According to r²SCAN+rVV10 with HSE06 band edges, Sb vacancy in Sb2S3 [C2/m] (site 4i at 0.13 0 0.49) has an ε(+1/-3) − E<sub>v</sub> of 0.73 eV and an E<sub>c</sub> − ε(+1/-3) of 0.88 eV. According to HSE06, H<sub>i</sub> in ordered MgTe<sub>0.5</sub>S<sub>0.5</sub> [P3m1, trigonal] has an ε(+1/-1) − E<sub>v</sub> of 1.25 eV and an E<sub>c</sub> − ε(+1/-1) of 1.15 eV. According to DD-RSH-CAM, P vacancy in YP5 [P21/m] (site 4f at 0.29 0.53 0.4) has an ε(+1/0) − E<sub>v</sub> of 0.60 eV and an E<sub>c</sub> − ε(+1/0) of 0.04 eV. According to r²SCAN+rVV10 with HSE06 band edges, V<sub>As</sub> in CdIn<sub>2</sub>GeAs<sub>4</sub> [I-42m, tetragonal] has an ε(+1/0) − E<sub>v</sub> of 0.32 eV, an E<sub>c</sub> − ε(+1/0) of 0.15 eV, an ε(0/-1) − E<sub>v</sub> of 0.45 eV and an E<sub>c</sub> − ε(0/-1) of 0.02 eV. According to HSE06, Ge vacancy in Ge(SeO3)2 [P21/c] has an ε(-2/-4) − E<sub>v</sub> of 3.36 eV and an E<sub>c</sub> − ε(-2/-4) of 2.47 eV. At the r²SCAN with HSE06 band edges level, interstitial O in Ca2GeO4 [Pnma] shows an ε(+2/+1) − E<sub>v</sub> of 0.04 eV, an E<sub>c</sub> − ε(+2/+1) of 5.43 eV, an ε(+1/0) − E<sub>v</sub> of 1.21 eV, an E<sub>c</sub> − ε(+1/0) of 4.25 eV, an ε(0/-1) − E<sub>v</sub> of 2.91 eV and an E<sub>c</sub> − ε(0/-1) of 2.56 eV. At the HSE06 level, Mg<sub>Y</sub> in scheelite YNbO<sub>4</sub> shows an ε(+2/+1) − E<sub>v</sub> of 0.82 eV, an E<sub>c</sub> − ε(+2/+1) of 4.63 eV, an ε(+1/-1) − E<sub>v</sub> of 1.19 eV and an E<sub>c</sub> − ε(+1/-1) of 4.27 eV. According to r2SCAN, the (Ba<sub>Hf</sub> + Ba<sub>Hf</sub>) complex in monoclinic HfO<sub>2</sub> (remark: a lower state of Ba_Hf–Ba_Hf(+1) may be missing) has an ε(+1/0) − E<sub>v</sub> of 0.10 eV. At the r²SCAN+rVV10 with HSE06 band edges level, As<sub>Te</sub> in ordered Ba<sub>0.5</sub>Ca<sub>0.5</sub>Te<sub>2</sub> [P4/nbm, tetragonal] shows an ε(0/-1) − E<sub>v</sub> of 0.03 eV and an E<sub>c</sub> − ε(0/-1) of 0.82 eV. According to HSE06, Se<sub>Mo</sub> in MoSeS [P-3m1, trigonal] has an ε(0/-1) − E<sub>v</sub> of 0.68 eV and an E<sub>c</sub> − ε(0/-1) of 0.58 eV. According to r²SCAN with HSE06 band edges, H<sub>i</sub> in Hf<sub>2</sub>N<sub>2</sub>S [P-3m1, trigonal] has an ε(+1/-1) − E<sub>v</sub> of 1.20 eV and an E<sub>c</sub> − ε(+1/-1) of 0.57 eV. At the HSE06 level, As<sub>O</sub> in ferroelectric orthorhombic ZrO<sub>2</sub> (Wyck. 4a, frac. coords. 0.13 0.43 0.36) (remark: further charges may be stable) shows an ε(+3/+1) − E<sub>v</sub> of 2.66 eV, an E<sub>c</sub> − ε(+3/+1) of 2.84 eV, an ε(+1/-1) − E<sub>v</sub> of 3.27 eV and an E<sub>c</sub> − ε(+1/-1) of 2.23 eV.